Computed values

Crystal	Space group	Functional	Result
La$_{6}$Co$_{3}$Te	#11	r2SCAN	N(E$_{F}$) including spin-orbit coupling 0.68 per eV per atom
TiAu4Al	C2/m	r2SCAN	nearest-neighbour Au–Al distance 2.74 angstrom; Au–Au nearest-neighbor distance 2.76 angstrom; nearest-neighbour Ti–Au distance 2.79 angstrom